Compound  Case  Method  Remark  Shift in the average of the top and bottom electron barriers on switching the polarization from down to up [eV]
short-circuited TiN(111)/Pca2_1-Hf0.5Zr0.5O2(001)/TiN(111) heterostructure with each electrode terminated by its N plane  8 cation planes thick, ordered alloy, rock-salt TiN strained to fit the film, abrupt single-domain model, polarization counted from cubic fluorite, with 1 O added for each outermost cation at its top interface  LDA on r2SCAN+rVV10 geometries  not checked against measurements; an electrode reconstructed; sensitive to spin  -1.72